crystal	case	theory	remark	energy of the transition state less that on the clean surface, both relative to the gas [eV]
reaction Ru(chd)(CO)3* + O* → Ru(CO)3* + cyclo[CH(O)CH2CH2CHCHCH]* on Ru(0001) precovered with 7.5 O per nm²	1.59 nm² cell, chd: 1,3-cyclohexadiene	RPBE//rev-vdW-DF2	the barrier may be too high, as the path starts above the reactants' lowest state; only an estimate, as no saddle converged; the clean surface's cell may differ in width; the clean surface's value is doubtful	2.58
reaction MoCp(CO)2(NO)* → Mo(cyclo[CCHCHCHCH])(CO)2(NO)* + H* on Mo(110) precovered with 1.1 (Cp) per nm²	supercell area of 1.75 nm²	r²SCAN+rVV10//rev-vdW-DF2	the same calculation in rev-vdW-DF2 missed its lab check on clean surfaces' barriers; the barrier may be too high, as the path starts above the reactants' lowest state; the clean surface's value is doubtful	0.09
the reaction Rh(acac)(CO)2* → Rh(acac)(CO)* + CO* on Rh(111) precovered with 10.2 O per nm²	1.57 nm² cell, acac: acetylacetonate	optB88-vdW//rev-vdW-DF2	the same calculation in rev-vdW-DF2 missed its lab check on clean surfaces' barriers; DFT didn't follow the whole path; it binds differently on the clean surface	2.05